Simulation summary

| compound | space group | system | functional | frequency below which heat is carried in 100 nm grains (50%) [cm-1] | frequency below which heat is carried in 100 nm grains (90%) [cm-1] |
|---|---|---|---|---|---|
| Rb2SiAs2 | #72 | T = 600 K | r2SCAN+rVV10 | 37 | 183 |
| Zn2CaN2 | #164 | T = 300 K | r2SCAN meta-GGA | 116 | 249 |
| Cs2S3 (dicesium trisulfide) | #36 | T = 300 K | r2SCAN+rVV10 | 27 | 55 |
| FeBi3O7 | #4 | T = 600 K | r2SCAN+U | 39 | 203 |
| VBa2Se4 | #11 | T = 600 K | r2SCAN+rVV10 | 35 | 182 |
| CrHoTeO6 | #163 | T = 300 K | r2SCAN+U | 91 | 318 |
| BaSb2B4O12 | #15 | T = 600 K | r2SCAN meta-GGA | 69 | 309 |
| NaSi | C2/c | at 300 K | r2SCAN meta-GGA | 42 | 137 |
| ScNiF6 | #148 | T = 300 K | r2SCAN+U | 86 | 340 |
| Rb2P2S6 | #71 | T = 300 K | r2SCAN+rVV10 | 42 | 305 |
| RhFeF6 | #148 | T = 300 K | r2SCAN+U | 88 | 212 |
| Sr5SnTe6 | C2/m | at 300 K | r2SCAN+rVV10 | 47 | 98 |
| Sr2AgB2O6 | #12 | T = 300 K | r2SCAN meta-GGA | 73 | 312 |
| Ga2Sr5N4 | #64 | T = 600 K | r2SCAN meta-GGA | 50 | 152 |
| PdNi3Ti2HfAs4 | #6 | T = 600 K | r2SCAN meta-GGA | 56 | 103 |
| MgZrO3 (magnesium zirconate) | #148 | T = 600 K | r2SCAN meta-GGA | 95 | 307 |
| MgSeO3 (magnesium selenite) | #62 | T = 300 K | r2SCAN meta-GGA | 96 | 248 |
| Ti2CrS6 | #12 | T = 600 K | r2SCAN+rVV10 | 68 | 159 |
| aluminate sodalite Al6Ca4O12Te | - | T = 600 K | r2SCAN meta-GGA | 112 | 487 |
| double perovskite lanthanum magnesium titanate | - | T = 300 K | r2SCAN meta-GGA | 66 | 346 |
| In2MoSbO8 | Cmmm | at 600 K | r2SCAN+U | 112 | 268 |
| CuGdO2 | #166 | T = 600 K | r2SCAN meta-GGA | 58 | 153 |
| CaBaF2 | #166 | T = 300 K | r2SCAN meta-GGA | 57 | 113 |
| MoHfO4 | #12 | T = 600 K | r2SCAN+U | 113 | 293 |
| GaGeSe | #166 | T = 600 K | r2SCAN+rVV10 | 66 | 118 |
| CaMg14CoO16 | P4/mmm | at 600 K | r2SCAN+U | 135 | 353 |
| LiH (lithium hydride) | #225 | T = 300 K | r2SCAN meta-GGA | 242 | 374 |
| Sn3MnBa4O12 | #229 | T = 600 K | r2SCAN+U | 81 | 266 |
| SrCoOSe | P63mc | at 300 K | r2SCAN meta-GGA | 81 | 147 |
| V2Ti3O9 | #15 | T = 300 K | r2SCAN+U | 104 | 273 |
| CaSeO4 (calcium selenate) | #64 | T = 600 K | r2SCAN meta-GGA | 66 | 207 |
| MgCu2O4 | #88 | T = 600 K | r2SCAN meta-GGA | 92 | 398 |